formula  space group  case  functional  remark  smallest-magnitude principal value of the ²⁹Si hyperfine tensor [MHz]  intermediate-magnitude principal value of the ²⁹Si hyperfine tensor [MHz]  largest-magnitude principal value of the ²⁹Si hyperfine tensor [MHz]
4H-SiC  P63mc  F on C's site next to Ga on Si's site, 4H polytype, charge +1, spin 1/2, on the hexagonal site of Si and the quasi-cubic site of C, about C1 symmetry, nucleus: Si with 3 C at 1.85 to 1.86 Å, with the most spin  HSE06  this charge is never the stable one; the isotropic part lacks core polarization  -197  -198  -364
diamond cubic elemental silicon  -  nearest-neighbor Te_Si–Bi_Si pair, charge 0, spin 1/2, about C3v symmetry, nucleus: Si with 4 Si at 2.34 to 2.36 Å, 5.74 Å from the atom with the most spin, mean of 3 alike  HSE06  probably depends on the cell's size; the isotropic part lacks core polarization  -21.1  -21.3  -22.3